Ni$_{2}$CaGe$_{2}$ in I4/mmm, wavelength: 633, thickness: 10 by GGA-PBEsol → b* (yellowness/blueness) -2, chroma C* 3, α$_{sol}$ (flat surface) 41 %, luminous transmittance in daylight (10 nm film) 41 %, width of the energy window where the principal components of Re ε differ in sign 0.00 eV, difference in reflectivity between polarization directions at a wavelength of 633 nm 15 points
GaCuCl$_{4}$ in P$\bar{4}$2c by r²SCAN with independent particles and HSE06's gap, where absorption reaches 1 per μm (remark: by direct transitions alone, 0.10 eV above the indirect gap) → photon energy at which the absorption coefficient reaches 1 μm⁻¹ 3.89 eV
Zn$_{7}$Ag$_{6}$(0001) surface in R$\bar{3}$m by r²SCAN → surface energy γ 1.1 J/m²
Ga$_{2}$Mg$_{2}$Te$_{5}$ in P$\bar{3}$m1 by ensemble Monte Carlo (on r²SCAN's valleys corrected by HSE06) → electron drift velocity v$_{d}$ at E = 100 kV/cm 0.81 10⁷ cm/s